Within HSE06-D3(BJ)//r²SCAN+rVV10 with a ωB97M-V cluster correction, the reaction P(SiH3)3(g) + Cl* → P(SiH3)2* + SiH3Cl(g) (exchange with a surface group; the two bonds swap partners) at a surface Si atom on chlorine-covered (111) surface of silicon (A_cell = 1.15 nm²) (remark: not checked against measurements) is found to have a transition-state energy above the adsorbed reactants of 3.05 eV, an E(TS) − E(separated reactants) of 2.63 eV, an activation barrier for the reverse reaction, starting from the adsorbed products of 2.44 eV and an overall energy barrier including desorption (largest rise from any state to a subsequent one) of 3.05 eV.